{"compound": "ordered Ge0.5Si3.5C", "space_group": "R3m, no. 160", "system": "point defect V_{Si}^0 (site 2 of 7), 30-atom simulation cell, with respect to the elemental phases", "method": "TM", "remark": "doubtful: it includes the strain energy of another functional's geometry", "formation energy [eV]": 1.74}
{"compound": "As3Ga5InSb3", "space_group": "Pmm2, no. 25", "method": "r2SCAN meta-GGA", "volume [Å³ per atom]": 26.7}
{"compound": "anti-CdI2-type dititanium oxide", "system": "point defect Bi_{Ti}, 1-in-18 replacement", "method": "PET-MAD-S 1.6 (machine-learned potential)", "substitution energy [eV]": 3.03}
{"compound": "Bi4OSTe4", "space_group": "P2/m, no. 10", "method": "rev-vdW-DF2", "computed band gap [eV]": 0.18}
{"compound": "F6MoV", "space_group": "P4/mmm, no. 123", "method": "DFT (PBEsol)", "remark": "doubtful: two programs disagree under PBEsol", "magnetic moment [μB per atom]": 0.62}
{"compound": "Ag2Pd9Pt", "space_group": "P4/mmm, no. 123", "system": "point defect Cd_{Ag}, 1-in-4 replacement", "method": "DFT (PBEsol)", "substitution energy [eV]": -1.02}
{"compound": "(100) CdHg2S3 surface", "space_group": "Cmc2_1, no. 36", "system": "12.4 Å thick layer", "method": "HSE06 hybrid DFT", "ionization energy [eV]": 5.81}
{"compound": "AgCuPdTa", "space_group": "P4/nmm, no. 129", "method": "r2SCAN meta-GGA", "density [g/cm³]": 12.49, "mean distance to the nearest neighbour [Å]": 2.695, "mean distance from Ag to its 12 nearest neighbours [Å]": 2.787, "mean distance from Pd to its 12 nearest neighbours [Å]": 2.785}